[r²SCAN] KNaB12H12 (P1): ΔHf = -0.4 eV atom⁻¹
[r²SCAN] TiPdAu4 (P2_1/m): ΔHf = -0.3 eV atom⁻¹
[r²SCAN] Ba12Cu5In (Immm): ΔHf = 0.0 eV atom⁻¹
[r²SCAN+rVV10] Tl2HgTcCl8 (P-1): ΔHf = -1.1 eV atom⁻¹
[r²SCAN] Sc3Co2Si7 (Cmmm): ΔHf = -0.6 eV atom⁻¹
[r²SCAN] Zr3Rh2Si4 (C2/m): ΔHf = -1.0 eV atom⁻¹
[r²SCAN] La8AuAl2 (C2/m): ΔHf = -0.3 eV atom⁻¹
[r²SCAN+rVV10] Na2TlGa3I6 (C2/m): ΔHf = -0.7 eV atom⁻¹
[r²SCAN+U] monoclinic tungsten dioxide (P2_1/c): ΔHf = -2.0 eV atom⁻¹; vs experiment: formation enthalpy = -589.5 kJ/mol, or -2.037 eV/atom (298.15 K)
[r²SCAN+rVV10] Cs3Rb4NaI8 (R-3m): ΔHf = -1.7 eV atom⁻¹
[r²SCAN] V4MoIr5 (P4/mmm): ΔHf = -0.5 eV atom⁻¹
[r²SCAN+U+rVV10] TlNiIrCl6 (P312): ΔHf = -0.9 eV atom⁻¹
[r²SCAN+rVV10] C6H5CuOS (P2_12_12_1): ΔHf = -0.1 eV atom⁻¹
[r²SCAN] Zr3Mn2Ni4 (P-1): ΔHf = -0.3 eV atom⁻¹
[r²SCAN] LaMnCo2 (Pmmn): ΔHf = 0.1 eV atom⁻¹
[r²SCAN] BaPd6Ge4 (P-6m2): ΔHf = -0.6 eV atom⁻¹
[r²SCAN+rVV10] AgHgGaBr4 (I-4): ΔHf = -0.6 eV atom⁻¹
[r²SCAN+rVV10] C7H9N (Fdd2): ΔHf = -0.1 eV atom⁻¹
[r²SCAN+U+rVV10] CuUCl6 (C2/m): ΔHf = -1.6 eV atom⁻¹
[r²SCAN+rVV10] scandium thiophosphate (ScPS4) (P2_1/c): ΔHf = -1.1 eV atom⁻¹
[r²SCAN] Na2SiAs2 (Ibam): ΔHf = -0.5 eV atom⁻¹
[r²SCAN+rVV10] Na4La3BiS8 (R-3m): ΔHf = -1.8 eV atom⁻¹
[r²SCAN] sodium perruthenate (NaRuO4) (I4_1/a): ΔHf = -1.2 eV atom⁻¹
[r²SCAN] Ba2Pd6P3 (P-62m): ΔHf = -0.8 eV atom⁻¹